Computed values

Calculations on C54 TiGe₂ (-2.25% biaxial strain parallel to (001), zero out-of-plane strain) with DFT-r2SCAN yield an average nearest-neighbor distance ⟨dNN⟩ of 2.603 Å, a shortest Ge nearest-neighbour distance of 2.603 Å and a maximum first-shell Ge–neighbour separation r_max of 2.840 Å.
With DFT-PBEsol, we obtain for ordered HfVSi₁.₅Ge₀.₅ (Pm) (in the Hf₂Ti₂Si₃Ge lattice) an average nearest-neighbor distance ⟨dNN⟩ of 2.517 Å and an average distance from the V site to its 7 nearest neighbors of 2.692 Å.
Calculations on ordered Mg₀.₅Cd₀.₅Se₀.₂₅Te₀.₇₅ (Amm2) (+2% axial strain along [001] at fixed cross-section) with DFT-PBE yield an average nearest-neighbor distance ⟨dNN⟩ of 2.757 Å, a shortest Cd nearest-neighbour distance of 2.747 Å and a maximum first-shell Cd–neighbour separation r_max of 2.874 Å.
With DFT-PBEsol, we obtain for Pt2GeSi (Pmc21) (on the lattice of Ni2GeSi) an average nearest-neighbor distance ⟨dNN⟩ of 2.339 Å and an average distance from the Pt site to its 10 nearest neighbors of 2.510 Å.
With DFT-r2SCAN, we obtain for Nb₂CuAl (Pmmm) (+1% biaxial strain parallel to (001), zero out-of-plane strain) an average nearest-neighbor distance ⟨dNN⟩ of 2.749 Å, a shortest Al nearest-neighbour distance of 2.769 Å and a maximum first-shell Al–neighbour separation r_max of 2.859 Å.
Calculations on MnGaGe (P4/nmm) (+1% biaxial strain parallel to (100), zero out-of-plane strain) with DFT-PBE yield an average nearest-neighbor distance ⟨dNN⟩ of 2.544 Å, a shortest Ge nearest-neighbour distance of 2.531 Å and a maximum first-shell Ge–neighbour separation r_max of 2.804 Å.
Calculations on VNb₃S₄Se₄ (P3̄m1) (+2% biaxial strain parallel to (0001), zero out-of-plane strain) with PBE+D3(BJ) yield an average nearest-neighbor distance ⟨dNN⟩ of 2.504 Å, a shortest Se nearest-neighbour distance of 2.498 Å and a maximum first-shell Se–neighbour separation r_max of 2.602 Å.
With DFT-PBEsol, we obtain for ordered Si₀.₅Sn₀.₅ (Pmma) (-2.4% biaxial strain parallel to (001), zero out-of-plane strain) an average nearest-neighbor distance ⟨dNN⟩ of 2.465 Å, a shortest Si nearest-neighbour distance of 2.382 Å and a maximum first-shell Si–neighbour separation r_max of 2.548 Å.
Calculations on a sheet of Sb2SeTe2 (+1.5% biaxial strain in its plane) with DFT-PBEsol yield an average nearest-neighbor distance ⟨dNN⟩ of 2.949 Å, a z_max − z_min of the atomic positions of 7.115 Å, a shortest Sb nearest-neighbour distance of 2.817 Å and a maximum first-shell Sb–neighbour separation r_max of 3.143 Å.
Calculations on a sheet of HfZrTiSe₆ (both in-plane lattice constants changed by -2.4%) with DFT-PBE yield an average nearest-neighbor distance ⟨dNN⟩ of 2.612 Å, a z_max − z_min of the atomic positions of 3.301 Å, a shortest Hf nearest-neighbour distance of 2.639 Å and a maximum first-shell Hf–neighbour separation r_max of 2.682 Å.
Calculations on NbW₃S₈ (Cm) (-3% axial strain along [010] at fixed cross-section) with r²SCAN+D3(BJ) yield an average nearest-neighbor distance ⟨dNN⟩ of 2.394 Å, a shortest W nearest-neighbour distance of 2.389 Å and a maximum first-shell W–neighbour separation r_max of 2.416 Å.
Calculations on wurtzite CdO (P63mc) (+2% biaxial strain in the (11-20) plane, other dimensions held) with DFT-PBEsol yield an average nearest-neighbor distance ⟨dNN⟩ of 2.222 Å, a shortest Cd nearest-neighbour distance of 2.222 Å and a maximum first-shell Cd–neighbour separation r_max of 2.239 Å.
With DFT-PBEsol, we obtain for a sheet of HfPtSe₃Te (both in-plane lattice constants changed by +0.8%) an average nearest-neighbor distance ⟨dNN⟩ of 2.574 Å, a z_max − z_min of the atomic positions of 3.704 Å, a shortest Se nearest-neighbour distance of 2.517 Å and a maximum first-shell Se–neighbour separation r_max of 2.736 Å.
Calculations on RhIrAl₂ (P4/mmm) (in the RhCoAl₂ lattice) with DFT-r2SCAN yield an average nearest-neighbor distance ⟨dNN⟩ of 2.513 Å and an average distance from the Ir site to its 8 nearest neighbors of 2.532 Å.
With DFT-PBE, we obtain for Pd₁₂ZnAl₃ (P4/mmm) (in the Ni₁₂ZnAl₃ lattice) an average nearest-neighbor distance ⟨dNN⟩ of 2.518 Å and an average distance from the Pd site to its 12 nearest neighbors of 2.524 Å.
Calculations on β-FeB (+2% biaxial strain parallel to (001), zero out-of-plane strain) with DFT-PBE yield an average nearest-neighbor distance ⟨dNN⟩ of 1.982 Å, a shortest B nearest-neighbour distance of 1.812 Å and a maximum first-shell B–neighbour separation r_max of 1.812 Å.
With DFT-PBE, we obtain for TaWCSi (R3m) (in the TaNbCSi lattice) an average nearest-neighbor distance ⟨dNN⟩ of 2.304 Å and an average distance from the W site to its 3 nearest neighbors of 2.134 Å.
With PBE+D3(BJ), we obtain for ordered GaTe₀.₂₅Se₀.₇₅ (P3m1) (+1% biaxial strain parallel to (0001), zero out-of-plane strain) an average nearest-neighbor distance ⟨dNN⟩ of 2.500 Å, a shortest Te nearest-neighbour distance of 2.631 Å and a maximum first-shell Te–neighbour separation r_max of 2.631 Å.
With DFT-PBEsol, we obtain for ordered Cd₀.₁₂₅Hg₀.₁₂₅Zn₀.₇₅S (P3m1) (strained +6.75% in shear between [112̄0] and [11̄00]) an average nearest-neighbor distance ⟨dNN⟩ of 2.349 Å, a shortest Cd nearest-neighbour distance of 2.469 Å and a maximum first-shell Cd–neighbour separation r_max of 2.493 Å.
Calculations on GeBiSb₃Te₇ (P3m1) (-4.5% biaxial strain parallel to (112̄0), zero out-of-plane strain) with rev-vdW-DF2 yield an average nearest-neighbor distance ⟨dNN⟩ of 2.952 Å, a shortest Bi nearest-neighbour distance of 3.003 Å and a maximum first-shell Bi–neighbour separation r_max of 3.204 Å.
With DFT-PBEsol, we obtain for AgCuAl₂ (Pmmm) (in the AgCuIn₂ lattice) an average nearest-neighbor distance ⟨dNN⟩ of 2.852 Å and an average distance from the Al site to its 11 nearest neighbors of 2.925 Å.
Calculations on Mg₆ZnO₇ (R3̄m) (+2% axial strain along [112̄0] at fixed cross-section) with DFT-r2SCAN yield an average nearest-neighbor distance ⟨dNN⟩ of 2.104 Å, a shortest Zn nearest-neighbour distance of 2.126 Å and a maximum first-shell Zn–neighbour separation r_max of 2.152 Å.
With DFT-r2SCAN, we obtain for AgBr (Fm3̄m) (in the AgCl lattice) an average nearest-neighbor distance ⟨dNN⟩ of 2.771 Å and an average distance from the Br site to its 6 nearest neighbors of 2.771 Å.
With DFT-PBEsol, we obtain for La4O4SSe (P2/m) (+3.6% biaxial strain in the (001) plane, other dimensions held) an average nearest-neighbor distance ⟨dNN⟩ of 2.555 Å, a shortest Se nearest-neighbour distance of 3.127 Å and a maximum first-shell Se–neighbour separation r_max of 3.187 Å.